PW91 run on beta-Zn2V2O7 (C2/m), (110) face, 10.1 Å slab finished: valence band maximum below the vacuum level = 7.3 eV
LDA run on Ge2TeS, isolated sheet finished: valence band maximum below the vacuum level = 4.4 eV
GGA-PBE run on monoclinic Ga2Se3, (010) face, 11.7 Å slab finished: valence band maximum below the vacuum level = 5.3 eV
GGA-PBE run on wurtzite AlN, (10-10) face, 13.6 Å slab finished: valence band maximum below the vacuum level = 5.6 eV; vs observed: AlN (P63mc): ionisation energy = 9.5 eV (air-exposed epitaxial film, unchanged after sputter and anneal, synchrotron ARUPS)
revPBE+D3(BJ) run on monoclinic CuInSSe (Cc), (010) face, 4.0 Å slab finished: valence band maximum below the vacuum level = 5.2 eV
GGA-PBEsol run on trigonal CaZn2Sb2 (P-3m1), (11-20) face, 4.4 Å slab finished: valence band maximum below the vacuum level = 4.6 eV
GGA-PBE run on LiAlF4, (110) surface slab, approximately 9 Å thick, with Cl on the outermost F sites finished: valence band maximum below the vacuum level = 8.2 eV
LDA run on rhombohedral MgZnSe2 (R3m), (11-20) face, 12.2 Å slab finished: valence band maximum below the vacuum level = 6.0 eV